crystal, symmetry, system, method, remark, result
hexagonal Al₂Cr, P6/mmm, -, SCAN, -, density of electronic states g(E) within roughly 0.2 eV on either side of the Fermi level 0.602 states/eV per atom; Fermi-surface average of v_F 2.706 10⁵ m/s
MoGe, P4/nmm, -, LDA, -, density of electronic states g(E) within roughly 0.2 eV on either side of the Fermi level 0.312 states/eV per atom; Fermi-surface average of v_F 4.583 10⁵ m/s
LiMgLaPd2, I-4m2, "+1.6% uniaxial strain along [100], other dimensions held", r²SCAN, -, "density of electronic states g(E) within roughly 0.2 eV on either side of the Fermi level 0.466 states/eV per atom; strain-induced change in total energy 1.549 meV per atom; σ (uniaxial, tension positive) 1.494 GPa"
monoclinic Se₃Ta₂, P2₁/m, (010) plane strained biaxially by -3%, GGA-PBEsol, -, density of electronic states g(E) within roughly 0.2 eV on either side of the Fermi level 0.398 states/eV per atom; strain-induced change in total energy 23.38 meV per atom; mean in-plane stress σ_∥ (positive = tensile) -6.613 GPa
tetragonal AlCoCu, I4mm, -3.6% uniaxial strain parallel to [110], HISS, -, density of electronic states g(E) within roughly 0.2 eV on either side of the Fermi level 0.270 states/eV per atom; Fermi-surface average of v_F 7.623 10⁵ m/s
orthorhombic NiSi₂Y₂Zn, Pmm2, external pressure of 2.5 GPa, GGA-PBEsol, doubtful: it relaxed to a cell whose proportions differ from the given one's by over 8%, density of electronic states g(E) within roughly 0.2 eV on either side of the Fermi level 0.609 states/eV per atom
tetragonal HfIr₂Sc, I4/mmm, -, HISS+SOC, -, density of electronic states g(E) within roughly 0.2 eV on either side of the Fermi level 0.216 states/eV per atom; Fermi-surface average of v_F 8.782 10⁵ m/s
orthorhombic AlHg₃Zn₂, Cmmm, -, SOGGA, doubtful: it relaxed to a cell whose proportions differ from the given one's by over 8%, density of electronic states g(E) within roughly 0.2 eV on either side of the Fermi level 0.304 states/eV per atom
rhombohedral Hf₂NZn, R3̄m, (0001) plane strained biaxially by -2.4%, r2SCAN+D3(BJ)-ATM, -, density of electronic states g(E) within roughly 0.2 eV on either side of the Fermi level 0.371 states/eV per atom; Fermi-surface average of v_F 4.985 10⁵ m/s; strain-induced change in total energy 17.43 meV per atom; mean in-plane stress σ_∥ (positive = tensile) -7.719 GPa
triclinic LiSe₈, P1̄, -, LDA, -, density of electronic states g(E) within roughly 0.2 eV on either side of the Fermi level 0.197 states/eV per atom
cubic Lu₃MgO, Pm3̄m, -, LDA+U+SOC, -, density of electronic states g(E) within roughly 0.2 eV on either side of the Fermi level 0.579 states/eV per atom
tetragonal CN₃Nb₂V₂, P4mm, same cell size and shape as Ti₂Nb₂CN₃, OFR2, -, density of electronic states g(E) within roughly 0.2 eV on either side of the Fermi level 0.766 states/eV per atom
rhombohedral GaRuSr₂, R3m, external pressure of 4.5 GPa, rev-vdW-DF2, -, density of electronic states g(E) within roughly 0.2 eV on either side of the Fermi level 0.852 states/eV per atom; Fermi-surface average of v_F 2.953 10⁵ m/s
Nb4VN5, Amm2, -, SCAN+rVV10, -, density of electronic states g(E) within roughly 0.2 eV on either side of the Fermi level 0.116 states/eV per atom
cubic AuNi₂, Fd3̄m, -, AM05, -, density of electronic states g(E) within roughly 0.2 eV on either side of the Fermi level 0.983 states/eV per atom
tetragonal CuRh₃Ti₄, P4/mmm, -, r²SCAN, -, density of electronic states g(E) within roughly 0.2 eV on either side of the Fermi level 1.015 states/eV per atom
rhombohedral As₅Ga₂Sb₃, R3m, -, LDA, -, density of electronic states g(E) within roughly 0.2 eV on either side of the Fermi level 0.235 states/eV per atom
tetragonal CdGaZr₄, I422, +2% uniaxial strain parallel to [110], r²SCAN, -, "density of electronic states g(E) within roughly 0.2 eV on either side of the Fermi level 0.947 states/eV per atom; strain-induced change in total energy 2.065 meV per atom; σ (uniaxial, tension positive) 1.882 GPa"
hexagonal AlBCr₂, P6₃/mmc, +0.8% uniaxial strain parallel to [112̄0], GGA-PBEsol, -, "density of electronic states g(E) within roughly 0.2 eV on either side of the Fermi level 0.878 states/eV per atom; strain-induced change in total energy 0.530 meV per atom; σ (uniaxial, tension positive) 1.993 GPa"
tetragonal Al₂RhZr, P4/mmm, -, SCAN+rVV10, -, density of electronic states g(E) within roughly 0.2 eV on either side of the Fermi level 0.586 states/eV per atom; Fermi-surface average of v_F 4.557 10⁵ m/s
hexagonal B₄TiY, P6/mmm, -, LDA (VWN), -, density of electronic states g(E) within roughly 0.2 eV on either side of the Fermi level 0.268 states/eV per atom
tetragonal GaZn₃, I4/mmm, -, WC, -, density of electronic states g(E) within roughly 0.2 eV on either side of the Fermi level 0.300 states/eV per atom; Fermi-surface average of v_F 13.93 10⁵ m/s
D022 TaPd3, I4/mmm, +3.6% uniaxial strain along [100], v2-sregTM, -, density of electronic states g(E) within roughly 0.2 eV on either side of the Fermi level 0.378 states/eV per atom; Fermi-surface average of v_F 5.140 10⁵ m/s
SrMn2Bi2, P-3m1, -, LDA, not the ground state, density of electronic states g(E) within roughly 0.2 eV on either side of the Fermi level 1.119 states/eV per atom; DOS spin polarization near E_F -57.60 %; maximum atom-resolved spin moment 3.955 μB
tetragonal Sc₃Sn₂Zr, P4̄m2, -, HSE06, -, density of electronic states g(E) within roughly 0.2 eV on either side of the Fermi level 0.662 states/eV per atom
tetragonal Ag₅ScSi, P4/mmm, -, r2SCAN+SOC, -, density of electronic states g(E) within roughly 0.2 eV on either side of the Fermi level 0.483 states/eV per atom
Sc3SeS, P2/m, -, r2SCAN+SOC, -, density of electronic states g(E) within roughly 0.2 eV on either side of the Fermi level 0.761 states/eV per atom
rhombohedral Cu₃GaTi₂, R3̄m, same cell size and shape as Sc₂Cu₃Ga, r2SCAN+D3(BJ)-ATM, -, density of electronic states g(E) within roughly 0.2 eV on either side of the Fermi level 0.537 states/eV per atom; DOS spin polarization near E_F -8.29 %; maximum atom-resolved spin moment 1.283 μB
HfTaSi2CGe3, Cm, -, r2SCAN+SOC, -, density of electronic states g(E) within roughly 0.2 eV on either side of the Fermi level 0.352 states/eV per atom
tetragonal GaMgTaZn, I4̄m2, same cell size and shape as TaZnGaAl, PBEsol+SOC, -, density of electronic states g(E) within roughly 0.2 eV on either side of the Fermi level 0.725 states/eV per atom; Fermi-surface average of v_F 3.466 10⁵ m/s
YHfAs, P4/nmm, -, WC+SOC, -, density of electronic states g(E) within roughly 0.2 eV on either side of the Fermi level 0.813 states/eV per atom
tetragonal Ru₅Si₄Ta, P4/mmm, external pressure of 4 GPa, SCAN+rVV10, -, density of electronic states g(E) within roughly 0.2 eV on either side of the Fermi level 0.326 states/eV per atom